Simulation summary

compound; case; theory; remark; result
a-InGaZnO4 (cooling rate 270 K/ps); "O atom (bonded to 2 Ga and 1 Zn; 3.57 Å from the defect) at an O vacancy (charge 0; the missing O was bonded to 1 Ga and 2 Zn; nearest metals Ga at 1.5 Å, Zn at 1.7 Å, Zn at 1.9 Å, Ga at 2.7 Å and Ga at 2.7 Å)"; r2SCAN meta-GGA; "such values missed their lab check; a learned potential made the glass; includes a lasting rearrangement of the glass"; "quadrupole coupling C_Q of ¹⁷O 5.76 MHz; field-gradient asymmetry η 0.19"
amorphous indium gallium zinc oxide with an atomic ratio of In:Ga:Zn = 1:3:6; "O atom (bonded to 1 In, 1 Ga and 2 Zn; 2.95 Å from the defect) at an O vacancy holding one H (charge +1; as H on metal; the missing O was bonded to 1 In, 1 Ga and 1 Zn; nearest metals Ga at 2.0 Å, Zn at 2.3 Å, In at 2.7 Å, Zn at 3.3 Å and Zn at 3.5 Å)"; r2SCAN meta-GGA; "such values missed their lab check; a learned potential made the glass; includes a lasting rearrangement of the glass; the sign means little, as η is near 1"; "quadrupole coupling C_Q of ¹⁷O -4.05 MHz; field-gradient asymmetry η 0.94"
amorphous indium gallium zinc oxide with an atomic ratio of In:Ga:Zn = 2:1:3; "O atom (bonded to 1 In and 2 Ga; 3.24 Å from the defect) at interstitial H (charge -1; as H on metal; nearest metals In at 1.7 Å, Ga at 2.6 Å, Zn at 2.7 Å, Ga at 2.8 Å and Zn at 3.1 Å)"; HSE06 on r2SCAN geometries; "such values missed their lab check; a learned potential made the glass; usually not the lowest form at this charge; includes a lasting rearrangement of the glass"; quadrupole coupling C_Q of ¹⁷O 4.79 MHz
amorphous indium-zinc oxide (1:3 In:Zn); "O atom (bonded to 1 In and 3 Zn; 3.61 Å from the defect) at interstitial H (charge -1; as a hydroxyl; nearest metals Zn at 2.6 Å, In at 2.7 Å, In at 2.8 Å, Zn at 2.9 Å and Zn at 2.9 Å)"; HSE06 on r2SCAN geometries; "such values missed their lab check; a learned potential made the glass; it may ionize in a larger cell; metals trap two of the electrons, and in HSE06 such forms are almost never as stable as charge +1"; quadrupole coupling C_Q of ¹⁷O -2.57 MHz
amorphous indium gallium zinc oxide with an atomic ratio of In:Ga:Zn = 4:2:3; "O atom (bonded to 2 In and 1 Zn; to 2 In and 2 Zn without the defect; 2.75 Å from the defect) at an O vacancy holding one H (charge +1; as H on metal; the missing O was bonded to 3 In; nearest metals In at 2.0 Å, In at 2.5 Å, Zn at 2.8 Å, In at 2.9 Å and In at 3.3 Å)"; r2SCAN meta-GGA; "such values missed their lab check; a learned potential made the glass"; "quadrupole coupling C_Q of ¹⁷O 3.91 MHz; field-gradient asymmetry η 0.61"
amorphous indium gallium zinc oxide with an atomic ratio of In:Ga:Zn = 4:1:1; "O atom (bonded to 4 In; 3.42 Å from the defect) at an O vacancy (charge +2; the missing O was bonded to 3 In and 1 Zn; nearest metals In at 2.4 Å, In at 2.6 Å, Zn at 2.6 Å, In at 2.7 Å and In at 3.3 Å)"; LAK on r2SCAN geometries; "such values missed their lab check; a learned potential made the glass"; quadrupole coupling C_Q of ¹⁷O 1.76 MHz
amorphous indium-zinc oxide (2:1 In:Zn); O atom (bonded to 2 In and 2 Zn at 1.97 to 2.30 Å), quenched, defect-free, sample ID 2; r2SCAN with semicore states; "such values missed their lab check; a learned potential made the glass"; quadrupole coupling C_Q of ¹⁷O 2.40 MHz
amorphous indium-zinc oxide (1:1 In:Zn); "O atom (of a hydroxyl; neighbours Zn at 2.01 Å (which has 4 O), In at 2.15 Å (5 O), In at 2.23 Å (7 O); H at 0.997 Å; 1.0 Å from the defect) at interstitial H (charge -1; as a hydroxyl; nearest metals Zn at 2.4 Å, Zn at 2.5 Å, In at 2.5 Å, In at 2.6 Å and In at 2.7 Å)"; HSE06 on r2SCAN geometries; "such values missed their lab check; a learned potential made the glass; it may ionize in a larger cell; metals trap two of the electrons, and in HSE06 such forms are almost never as stable as charge +1; includes a lasting rearrangement of the glass"; "quadrupole coupling C_Q of ¹⁷O -4.03 MHz; field-gradient asymmetry η 0.54"
amorphous indium gallium zinc oxide with an atomic ratio of In:Ga:Zn = 5:1:3; "O atom (bonded to 2 In and 2 Zn; 3.85 Å from the defect) at interstitial H (charge +1; as a hydroxyl; nearest metals Zn at 2.2 Å, Ga at 2.4 Å, In at 2.5 Å, In at 2.8 Å and In at 2.9 Å)"; r2SCAN meta-GGA; "such values missed their lab check; a learned potential made the glass"; "quadrupole coupling C_Q of ¹⁷O 2.03 MHz; field-gradient asymmetry η 0.49"
amorphous gallium-zinc oxide (1:2 Ga:Zn); "O atom (bonded to 4 Zn; 3.21 Å from the defect) at interstitial H (charge -1; as a hydroxyl; nearest metals Zn at 2.5 Å, Zn at 2.7 Å, Zn at 2.8 Å, Ga at 2.9 Å and Ga at 3.0 Å)"; LAK on r2SCAN geometries; "such values missed their lab check; a learned potential made the glass; it may ionize in a larger cell; metals trap two of the electrons, and in HSE06 such forms are almost never as stable as charge +1"; quadrupole coupling C_Q of ¹⁷O 2.74 MHz
amorphous indium-zinc oxide (5:1 In:Zn); "O atom (bonded to 2 In and 1 Zn; to 3 In and 1 Zn without the defect; 2.62 Å from the defect) at an O vacancy (charge 0; the missing O was bonded to 4 In; nearest metals In at 2.1 Å, In at 2.2 Å, In at 2.6 Å, In at 2.7 Å and Zn at 3.3 Å)"; LAK on r2SCAN geometries; "such values missed their lab check; a learned potential made the glass; the structure isn't a minimum in HSE06"; quadrupole coupling C_Q of ¹⁷O 3.36 MHz
amorphous indium-gallium oxide (1:5 In:Ga); O atom (bonded to 3 Ga at 1.82 to 1.97 Å) (the lower in coupling of 2 such), quenched, defect-free, sample ID 2; r2SCAN meta-GGA; "such values missed their lab check; a learned potential made the glass"; "quadrupole coupling C_Q of ¹⁷O 5.36 MHz; field-gradient asymmetry η 0.45"